At the r²SCAN level, NiHoC2 (Amm2, #38) shows a centroid of the Ho-projected phonon DOS of 118 cm-1, a centroid of the Ni-projected phonon DOS of 237 cm-1 and a centroid of the C-projected phonon DOS of 603 cm-1.

At the r²SCAN+rVV10 level, C6O3N6 (P6_3/m, #176) shows a centroid of the C-projected phonon DOS of 878 cm-1, a centroid of the O-projected phonon DOS of 488 cm-1 and a centroid of the N-projected phonon DOS of 658 cm-1.

According to r²SCAN+rVV10, cubic cadmium selenide (F-43m, #216) has a centroid of the Cd-projected phonon DOS of 99 cm-1 and a centroid of the Se-projected phonon DOS of 148 cm-1.

At the r²SCAN+U level, mullite-type Mn2LaO5 shows a centroid of the La-projected phonon DOS of 144 cm-1, a centroid of the Mn-projected phonon DOS of 308 cm-1 and a centroid of the O-projected phonon DOS of 439 cm-1.

According to r²SCAN+rVV10, Sr3Ca3As4P2 (P-62m) has a centroid of the Sr-projected phonon DOS of 125 cm-1, a centroid of the Ca-projected phonon DOS of 171 cm-1, a centroid of the As-projected phonon DOS of 140 cm-1 and a centroid of the P-projected phonon DOS of 224 cm-1.

According to r²SCAN+rVV10, GdBaCl5 (C2/c, #15) has a centroid of the Ba-projected phonon DOS of 79 cm-1, a centroid of the Gd-projected phonon DOS of 107 cm-1 and a centroid of the Cl-projected phonon DOS of 168 cm-1.

According to r²SCAN+rVV10, FeBa2S3 (Pnma, #62) has a centroid of the Ba-projected phonon DOS of 90 cm-1, a centroid of the Fe-projected phonon DOS of 167 cm-1 and a centroid of the S-projected phonon DOS of 210 cm-1.

According to r²SCAN, Nb4Ti2Ba7O21 (R-3m, #166) has a centroid of the Ba-projected phonon DOS of 109 cm-1, a centroid of the Ti-projected phonon DOS of 321 cm-1, a centroid of the Nb-projected phonon DOS of 254 cm-1 and a centroid of the O-projected phonon DOS of 394 cm-1.

At the r²SCAN+U level, CrNaCs2F6 (R-3m, #166) shows a centroid of the Cs-projected phonon DOS of 68 cm-1, a centroid of the Na-projected phonon DOS of 209 cm-1, a centroid of the Cr-projected phonon DOS of 338 cm-1 and a centroid of the F-projected phonon DOS of 270 cm-1.

According to r²SCAN, SnCaB2S6 (R-3, #148) has a centroid of the Ca-projected phonon DOS of 163 cm-1, a centroid of the Sn-projected phonon DOS of 130 cm-1, a centroid of the B-projected phonon DOS of 627 cm-1 and a centroid of the S-projected phonon DOS of 248 cm-1.

At the r²SCAN+rVV10 level, Ag2MgSiTe4 (I-42m) shows a centroid of the Ag-projected phonon DOS of 81 cm-1, a centroid of the Mg-projected phonon DOS of 209 cm-1, a centroid of the Si-projected phonon DOS of 311 cm-1 and a centroid of the Te-projected phonon DOS of 106 cm-1.

According to r²SCAN, Ag2Mg3F8 (C2/m) has a centroid of the Ag-projected phonon DOS of 84 cm-1, a centroid of the Mg-projected phonon DOS of 347 cm-1 and a centroid of the F-projected phonon DOS of 290 cm-1.